Within r²SCAN+rVV10, the reaction Te(C2H5)2(g) → TeC2H5* + C2H5* (dissociative adsorption; TeC2H5 goes to the Sb atom and C2H5 to the Ga atom) at two bonded surface atoms (bare Ga and bare Sb) on adsorbate-free GaSb(110) (1.58 nm² cell) is found to have a Te-Sb distance at the transition state (a bond that the reaction forms) of 3.57 Å, a C-Ga distance at the transition state (a bond that the reaction forms) of 2.32 Å, a Te-C distance at the transition state (a bond that the reaction breaks) of 2.91 Å and a lower bound on the transition state's imaginary frequency of 270 cm-1.